Simulation summary

Q: What does r²SCAN+rVV10 give for Co4Sb9As3 in R3?
A: The bulk modulus B0 is 102 GPa.

Task: estimate the hybrid DFT (HSE06) result for MgBeTe2 in I-42d.
Answer: magnetic moment per atom 0.00 μ_B/atom

Task: estimate the r²SCAN+U, with HSE06's ε∞ result for O3 Pb1 V1 in P2_1/m.
Answer: static dielectric constant ε0 17.0

Task: estimate the DFT (r2SCAN) result for the (211) surface of Sr2Ir in Fm-3m.
Answer: electron work function 2.47 eV

Task: estimate the hybrid DFT (HSE06) result for Co2 S3 Zn1 in I-4m2.
Answer: calculated lowest direct bandgap 3.04 eV

Q: What does DFT (r2SCAN) give for a (110) slab of Bi1 Sb3 Zn2 in P2_1/c?
A: The surface energy is 0.29 J/m².

Q: What does r²SCAN+rVV10 give for a (105) slab of Be1 Ca2 F4 H2 in I-42m (remark: perhaps lowered by a distortion)?
A: The surface energy is 0.43 J/m².

Q: What does G0W0 from r²SCAN give for O6 Sr2 Ta1 Ti1 in I4/m (start: r²SCAN)?
A: The quasiparticle residue ZF at the Fermi surface in G₀W₀ starting from r2SCAN is 0.57, the Fermi-level band narrowing in r2SCAN-based single-shot GW is 5 % and the width of the occupied bands in r²SCAN-based single-shot GW is 0.59 eV.

Task: estimate the DFT (r2SCAN) result for Al1 La1 O6 W1 in P312.
Answer: mass per unit volume 6.43 g/cc, E_hull (compound itself excluded from the hull) 41 meV/atom and atomization energy per atom 6.69 eV/atom

Task: estimate the r²SCAN+rVV10 result for a (10-11) slab of WC-type ZrS.
Answer: surface energy 1.88 J/m²

Task: estimate the DFT (r2SCAN) result for a (10-1) slab of Bi6 O12 Th1 in P1.
Answer: surface energy 0.55 J/m²

Task: estimate the r²SCAN+U with independent particles and r²SCAN+U's gap result for Ca1 La1 O6 Ti1 W1 in Pc.
Answer: variation of the optical absorption onset with polarisation 0.07 eV, independent-particle electronic dielectric constant 6.57, absorption coefficient at 589 nm 54.64 per μm and theoretical maximum solar cell efficiency for a film 30 nm thick 11.4 %